Calculated properties

- rocksalt strontium telluride, biaxially strained by +1.6% in the (001) plane, cell otherwise fixed: WC (remark: doubtful) m$_e$* 0.35 m0